{"compound": "diamond cubic Si", "space_group": "Fd-3m", "system": "B on Si's site next to In on Si's site", "method": "DFT (r2SCAN)", "transition level above valence band (0/-1) [eV]": 0.10, "transition level above valence band (-1/-2) [eV]": 0.45}
{"compound": "Ti3P-type SiTa3(001)", "system": "terminated by Ta over Ta and TaSi", "method": "DFT (r2SCAN)", "surface energy [J/m²]": 2.97}
{"compound": "m-HfO2", "system": "substitutional indium on the hafnium site neighboring substitutional aluminum on the hafnium site", "method": "hybrid DFT (HSE06)", "binding energy (positive if they attract) (Fermi level at mid-gap) [eV]": 0.02, "binding energy (positive if they attract) (Fermi level at the conduction band's bottom) [eV]": 0.02}
{"compound": "Ga2InN3", "space_group": "#36", "system": "substitutional carbon on the nitrogen site, site 4a at 0 0.19 0.59, in equilibrium with the phases into which the crystal would decompose", "method": "r2SCAN with HSE06 band edges", "formation energy with Fermi level in mid gap [eV]": 3.28}
{"compound": "As2F12Pd", "space_group": "#2", "method": "r2SCAN+rVV10", "nearest neighbours (As–F) [Å]": 1.69, "nearest neighbours (Pd–F) [Å]": 2.18}
{"compound": "MgO(100)", "space_group": "#225", "system": "terminated by MgO over MgO, from the bulk band edges", "expt.": "ionisation energy 6.7 eV (rock-salt, (100) face)", "method": "DFT (r2SCAN)", "ionization energy [eV]": 5.44}
{"compound": "Ca2GaScTe5(010)", "space_group": "#36", "system": "terminated by ScTe over Te, from the bulk band edges", "method": "r2SCAN+rVV10", "electron affinity [eV]": 4.31}
{"compound": "CuScHfSe4", "space_group": "Imma", "system": "F on Se's site, site 8i at 0.24 0.25 0.01", "method": "r2SCAN with HSE06 band edges", "remark": "further charges may be stable", "transition level above valence band (+1/0) [eV]": 0.58, "transition level below conduction band (+1/0) [eV]": 0.01}
{"compound": "beta-NaFeO2-type GeN2Zn", "system": "germanium-site vacancy", "method": "r2SCAN with HSE06 band edges", "remark": "further charges may be stable", "zero phonon line (hole capture at charge 0) [eV]": 1.68, "relaxation energy (hole capture at charge 0) [eV]": 0.67, "emission peak if radiative (hole capture at charge 0) [eV]": 1.01, "emission width at 300 K (hole capture at charge 0) [eV]": 0.52}
{"compound": "Ca2O4Pd", "space_group": "#55", "system": "palladium-on-calcium antisite defect, in equilibrium with the phases into which the crystal would decompose", "method": "r2SCAN with HSE06 band edges", "remark": "further charges may be stable", "formation energy with Fermi level in mid gap [eV]": 0.57}
{"compound": "Ga5O12Y3", "space_group": "#230", "system": "gallium-on-yttrium antisite defect, in the growth that favours it most", "method": "r2SCAN with HSE06 band edges", "remark": "further charges may be stable", "formation energy with Fermi level in mid gap [eV]": 1.82}
{"compound": "nitratine (NaNO3)", "space_group": "R-3c", "system": "(10-14) surface, ending in O over NaNO, from the bulk band edges", "method": "DFT (r2SCAN)", "electron affinity [eV]": 3.30}
{"compound": "Cu4Gd4Rb2S9(20-1)", "space_group": "#12", "system": "terminated by S over S and Cu, from the bulk band edges", "method": "DFT (r2SCAN)", "ionization energy [eV]": 5.13}
{"compound": "ZrMo2O8", "space_group": "C2/m", "system": "Cl on O's site, site 4i at 0.39 0 0.63", "method": "hybrid DFT (HSE06)", "emission width at 300 K (hole capture at charge 0) [eV]": 0.75}
{"compound": "CsSbS2", "space_group": "P21/c", "system": "(010) surface, ending in S over Sb, from the bulk band edges", "method": "r2SCAN+rVV10", "ionization energy [eV]": 5.80}
{"compound": "cubic BaO3Zr", "expt.": "density 6.26 g/cm³ (cubic, theoretical density)", "method": "DFT (r2SCAN)", "energy above hull [meV/atom]": 0.0, "cohesive energy [eV/atom]": 6.85, "density [g/cm³]": 6.18}